First-principles data

| compound | symmetry | case | functional | remark | result |
|---|---|---|---|---|---|
| Hf3Co2Ir | Cmmm | - | r2SCAN + spin-orbit coupling | - | orbital contribution to the Ir magnetic moment with spins oriented along the c axis 0.030 Bohr magnetons; Ir orbital magnetic moment (spin quantization axis along b) 0.032 Bohr magnetons |
| α-NaFeO2-type SrHfN2 | - | interstitial nitrogen | r2SCAN with HSE06 band edges | further charges may be stable | (3+/2+) CTL above the VBM 0.11 eV; (+/−) CTL below the CBM 0.34 eV |
| LaSc3Fe | Pm-3m | - | r2SCAN + spin-orbit coupling | - | magnetocrystalline anisotropy constant -0.19 MJ/m³; magneto-crystalline anisotropy energy E_MCA -0.15 meV per magnetic atom |
| Mn2TiSn | P4/mmm | - | r2SCAN + spin-orbit coupling | - | orbital contribution to the Mn magnetic moment with spins oriented along the c axis 0.015 Bohr magnetons; orbital contribution to the Ti magnetic moment with spins oriented along the c axis -0.021 Bohr magnetons; orbital contribution to the Sn magnetic moment with spins oriented along the c axis 0.005 Bohr magnetons; orbital magnetic moment of manganese with spins along the a axis 0.017 Bohr magnetons; orbital magnetic moment of titanium with spins along the a axis -0.027 Bohr magnetons; orbital magnetic moment of tin with spins along the a axis 0.003 Bohr magnetons |
| Fe7Zn | I4/mmm | - | r2SCAN + spin-orbit coupling | - | orbital contribution to the Zn magnetic moment with spins oriented along the c axis -0.002 Bohr magnetons; orbital magnetic moment of zinc with spins along the a axis -0.002 Bohr magnetons |
| BaAuSn2 | Cmcm | 197Au Mössbauer spectroscopy | DFT-r2SCAN | - | quadrupole splitting (QS) at the Au site 0.44 mm/s; main component Vzz of the EFG tensor at Au 3.67 ×10²¹ V/m²; Au quadrupolar asymmetry parameter ηQ 0.96 |
| Ru2TiGe | Fm-3m | - | GW (G₀W₀@HSE06) | - | calculated band gap Eg 0.3 eV |
| Y3CuZn | Cmcm | - | DFT-r2SCAN | - | number of electrons outside the atoms per formula unit 0.12 |
| ThBrCl | P3m1 | - | r2SCAN+rVV10 | - | heat of formation -1.9 eV atom⁻¹ |
| Ti6Mn5Ir | Immm | 193Ir Mössbauer spectroscopy | DFT-r2SCAN | - | quadrupole splitting (QS) at the Ir site -0.09 mm/s |
| P6322 SrTa4O11(10-12) on Fm-3m ScN(100) | - | - | r2SCAN+rVV10 | - | W_sep 1.21 J/m^2; shortest nearest-neighbour distance across the interface 2.03 angstrom; interface dipole potential step ΔV 0.81 eV |
| Ba2ZrTiO6 | Fm-3m | antisite titanium on the zirconium sublattice | r2SCAN with HSE06 band edges | further charges may be stable | (2+/0) CTL above the VBM 0.92 eV; (0/−) CTL below the CBM 0.24 eV |
| LaCu3 | Pnma | - | DFT-r2SCAN | - | energy of the lowest-lying plasmon 11.28 eV |
| Ba2PtAl2 | R-3m | - | DFT-r2SCAN | - | Pt–Al nearest-neighbor distance 2.56 angstrom; Ba–Al nearest-neighbor distance 3.46 angstrom |
| monolayer MoTe2 on Ag(111) | - | - | r2SCAN+rVV10 | - | E_vac(with sheet) − E_vac(without sheet) -0.325 eV |
| CdSb-type zinc monoarsenide | - | oxygen replacing arsenic | DFT-HSE06 | - | (+/−) CTL above the VBM 0.39 eV; (+/−) CTL below the CBM 0.52 eV |